r²SCAN run on Sc2PSe in Pmmn finished: lattice constant a = 3.793 Å, lattice constant b = 5.367 Å, lattice constant c = 7.708 Å, density = 4.230 g/cm³, mean distance to the nearest neighbour = 2.612 Å, mean distance from Se to its 6 nearest neighbours = 2.779 Å
r²SCAN run on Hf-Ta-Fe compound HfTaFe4 in F-43m finished: lattice constant a = 6.933 Å
r²SCAN run on strontium calcium oxide (SrCaO2) in P4/mmm, F-on-O substitution (next to 2 Ca and 4 Sr), 1/16 substitution finished: lattice constant a = 3.529 Å, lattice constant c = 5.008 Å, mean distance from the doped site to its 6 nearest neighbours = 2.580 Å, change in volume per atom = 0.031 %
r²SCAN run on Cr-Fe-Ni compound CrFeNi6 in P4/mmm finished: lattice constant a = 3.528 Å, lattice constant c = 7.059 Å
r²SCAN run on Y3Cu8Ga in Cm, Pd substituting for Cu (site 2 of 4), 1 in 24 finished: lattice constant a = 8.843 Å, lattice constant b = 5.103 Å, lattice constant c = 8.960 Å, mean distance from the doped site to its 6 nearest neighbours = 2.656 Å, change in volume per atom = 0.460 %
r²SCAN run on La-Ag compound La5Ag in P4/mmm finished: lattice constant a = 3.823 Å, lattice constant c = 13.83 Å
r²SCAN run on Pt-Zn-Al compound Pt5Zn2Al in Pbam, Ag-on-Pt substitution (next to 1 Al, 7 Pt and 4 Zn), 1/20 substitution finished: lattice constant a = 5.413 Å, lattice constant b = 10.66 Å, lattice constant c = 4.037 Å, mean distance from the doped site to its 12 nearest neighbours = 2.781 Å, change in volume per atom = 0.368 %
r²SCAN run on zirconium aluminum nitride (Zr5Al3N) in P63/mcm, Ge-on-Al substitution, 1/12 substitution finished: lattice constant a = 8.181 Å, lattice constant c = 5.691 Å, mean distance from the doped site to its 13 nearest neighbours = 3.095 Å, change in volume per atom = -0.236 %
r²SCAN run on mercury zinc sulfide (HgZn2S3) in Cm, Sb-on-S substitution (next to 2 Hg and 2 Zn), 1/15 substitution finished: lattice constant a = 6.884 Å, lattice constant b = 11.97 Å, lattice constant c = 3.864 Å, mean distance from the doped site to its 4 nearest neighbours = 2.631 Å, change in volume per atom = 2.309 %
r²SCAN run on strontium copper indium selenide (SrCuInSe3) in P21/m finished: lattice constant a = 8.466 Å, lattice constant b = 4.081 Å, lattice constant c = 8.819 Å
r²SCAN run on SrLaAgSeTe2 in Cmcm, Cl-on-Se substitution, 1/6 substitution finished: lattice constant a = 4.483 Å, lattice constant b = 14.76 Å, lattice constant c = 11.25 Å, mean distance from the doped site to its 6 nearest neighbours = 3.172 Å, change in volume per atom = -0.123 %
r²SCAN run on Pd-Al compound PdAl in P213, Co-on-Al substitution, 1/16 substitution finished: lattice constant a = 4.862 Å, mean distance from the doped site to its 7 nearest neighbours = 2.640 Å, change in volume per atom = -0.173 %